Ca₃Co₄Si₄ [I4̄3m] by r²SCAN → permittivity at 633 nm (ε1) 4.6, permittivity at 633 nm (ε2) 14
La₄Bi₂PTe [P2/m] by r2SCAN+rVV10 → states at the Fermi level per eV per atom of its element (Te 5p) 0.046
Sr₂LaPd₄Sn₃ [P4̄m2] by r²SCAN → reflectance (450 nm) 41 %, reflectance (550 nm) 48 %, reflectance (633 nm) 49 %, reflectance (650 nm) 51 %
La₂Ni₃IrGe₄ [P4mm] by r²SCAN → plasma frequency 3.97 eV, rms Fermi velocity 4.26 ×10⁵ m/s, resistivity times mean free path 14.1 ×10⁻¹⁶ Ω m², lowest plasma frequency 2.49 eV, highest plasma frequency 4.53 eV, resistivity times mean free path along best axis 10.7 ×10⁻¹⁶ Ω m²
Sr₆In₂Ga [Fmmm] by r²SCAN → plasma frequency 3.70 eV, rms Fermi velocity 5.29 ×10⁵ m/s, resistivity times mean free path 20.6 ×10⁻¹⁶ Ω m², lowest plasma frequency 3.61 eV, highest plasma frequency 3.78 eV, resistivity times mean free path along best axis 17.8 ×10⁻¹⁶ Ω m²
Zr₃NiRh₂Ga₃ [P6̄2m] by r²SCAN → nearest neighbours (Ni–Ga) 2.48 Å, nearest neighbours (Rh–Ga) 2.69 Å, nearest neighbours (Zr–Rh) 2.76 Å
Y₈Ge₃CTe₄ [R3̄m] by r2SCAN+rVV10 → electrons per atom (filled shells, Y 4d) 1.9, electrons per atom (filled shells, Ge 4s) 1.4, band centre from the Fermi level (filled shells, Ge 4s) -7.77 eV, electrons per atom (filled shells, Ge 4p) 3.3, band centre from the Fermi level (filled shells, Ge 4p) -1.30 eV, electrons per atom (filled shells, C 2p) 3.4
TlY(SeO₄)₂ [C2/m] by r²SCAN → hole mass (at 20° from [10−1]) 2.1 m_e, hole mass (along b) 3.3 m_e, hole mass (at 16° from [101]) 6.7 m_e